Calculated properties

Nb4Hf (R-3m), in the TiNb4 lattice; DFT-r2SCAN; lowest optical phonon at the zone centre (negative if imaginary): 109.6 cm⁻¹
Ca3YLu2Co6 (Cmmm); DFT-PBEsol; lowest optical phonon at the zone centre (negative if imaginary): 75.91 cm⁻¹
stannite Cu2HgGeS4 (I-42m), -2.25% uniaxial strain along [110], other dimensions held; DFT-PBEsol; energy relative to the unstrained cell: 4.148 meV/atom; uniaxial stress, positive in tension: -3.074 GPa
Sn4PbSe5 (I4/m); DFT (LDA); volume: 26.0 Å³/atom
CaSr3SiGeO8 (C2); HISS; shear modulus (Hill average): 36.41 GPa; Young's modulus (Hill average): 96.68 GPa; highest zone-centre vibration of the computed cell: 920.5 cm⁻¹; energy of mixing from Sr4SiGeO8 and Ca4SiGeO8 in the F222 structure: 9.067 meV/atom; Poisson's ratio (Hill average): 0.328; longitudinal speed of sound in a polycrystal: 5.794 km/s
GaZn2BaGe (I-4m2), in the BaAu2GaGe lattice; MS-PBEl; density of states within about 0.2 eV of the Fermi level: 0.422 states/eV per atom
GaCuPd4As (P4/mmm); DFT (LDA); calculated band gap: 0.00 eV
TiHfSe2Te2 (Pm), (100) in-plane biaxial strain of +0.5%; DFT (LDA); calculated band gap: 0.00 eV